First-principles data

| formula | case | functional | remark | Hf 4f7/2 core-level shift with respect to the substrate line [eV] |
|---|---|---|---|---|
| bare monoclinic HfO2(001) | surface Hf atom (bonded to 6 O; 0.9 Å below the adsorbate-free surface's top heavy atom) beside reacted acetylacetone (enol) (split into C5H7O2 (on Hf) and H (on O)), coverage 0.95 per nm² | PBEsol ΔSCF on r2SCAN+rVV10 geometries | its lab check passed, but had no case like this; the surface is metastable, as it has a lower form; other products may be lower; less sure for a transition metal in a compound | -0.07 |